According to DFT-r2SCAN, Sc4N2S3 (C2/c, #15) has a net magnetic moment μ of 0.00 μB per atom.
At the r2SCAN+D4 level, ThP2Se6 (P4_2/m, #84) shows a net magnetic moment μ of 0.00 μB per atom.
At the DFT-PBE level, ZnIn2S4 (Pbam, #55) shows a net magnetic moment μ of 0.00 μB per atom.
According to DFT-PBE, filled skutterudite LaOs4P12 has a net magnetic moment μ of 0.00 μB per atom.
At the DFT-r2SCAN level, V3Cr2OsSi2 (C2, #5) shows a net magnetic moment μ of 0.08 μB per atom.
At the DFT-PBE level, WTe2 (Pnma) shows a net magnetic moment μ of 0.00 μB per atom.
According to r2SCAN+rVV10, Ba2AsI (R-3m, #166) has a net magnetic moment μ of 0.00 μB per atom.
At the DFT-r2SCAN level, SrTiSiO5 (C2/c) shows a net magnetic moment μ of 0.00 μB per atom.
According to PBE+D3, C2NS2Cl3 (P-1, #2) has a net magnetic moment μ of 0.00 μB per atom.
According to rev-vdW-DF2, TlSO3F (R-3m, #166) has a net magnetic moment μ of 0.00 μB per atom.
According to r2SCAN+rVV10, MnTl2SnPo4 (I-42m, #121) has a net magnetic moment μ of 0.00 μB per atom.
At the r2SCAN+U level, thortveitite-type Mg2As2O7 shows a net magnetic moment μ of 0.00 μB per atom.
At the DFT-r2SCAN level, MgAl2O4 (R3m, #160) shows a net magnetic moment μ of 0.00 μB per atom.
According to DFT-r2SCAN, CrRuO4 (I41md) has a net magnetic moment μ of 0.00 μB per atom.
At the DFT-PBEsol level, La3Ni10H17 (P-31m, #162) shows a net magnetic moment μ of 0.00 μB per atom.
According to DFT-r2SCAN, BaCuSn3 (I4mm, #107) has a net magnetic moment μ of 0.00 μB per atom.
According to DFT-r2SCAN, Cs2KAlP2 (Ibam, #72) has a net magnetic moment μ of 0.00 μB per atom.
According to DFT-PBE, AuCu3-type USn3 has a net magnetic moment μ of 0.00 μB per atom.
According to DFT-r2SCAN, Tl4CdO3 (P3m1, #156) has a net magnetic moment μ of 0.00 μB per atom.
According to DFT-r2SCAN, PbSeO3 (P41) has a net magnetic moment μ of 0.00 μB per atom.
According to r2SCAN+rVV10, Li2Mn3Te4 (C2/m, #12) has a net magnetic moment μ of 0.00 μB per atom.
At the DFT-r2SCAN level, ScCoAl5 (P4/mmm, #123) shows a net magnetic moment μ of 0.00 μB per atom.
According to DFT-r2SCAN, LiAlS2 (I41/amd) has a net magnetic moment μ of 0.00 μB per atom.
At the DFT-r2SCAN level, ZnHfO3 (R3c, #161) shows a net magnetic moment μ of 0.00 μB per atom.
According to r2SCAN+rVV10, Tl4ICl3 (Pm, #6) has a net magnetic moment μ of 0.00 μB per atom.
At the r2SCAN+U level, Na2NiRuO6 (P2_1/c, #14) shows a net magnetic moment μ of 0.00 μB per atom.
At the DFT-r2SCAN level, Sm2MgSi2 (P4/mbm, #127) (remark: 4f moments left out) shows a net magnetic moment μ of 0.00 μB per atom.
At the DFT-r2SCAN level, CaIr4Zn2Ge2 (I4mm) shows a net magnetic moment μ of 0.00 μB per atom.
According to DFT-r2SCAN, Gd2CuBi2 (P6_3mc, #186) (remark: the magnetic order is undecided) has a net magnetic moment μ of 2.93 μB per atom.
According to DFT-r2SCAN, Sb2O3 (C2/c, #15) has a net magnetic moment μ of 0.00 μB per atom.
At the DFT-PBE level, AgAuF8 (C2, #5) shows a net magnetic moment μ of 0.00 μB per atom.
According to r2SCAN+D3, BiSbTeSe2 (R3m, #160) has a net magnetic moment μ of 0.00 μB per atom.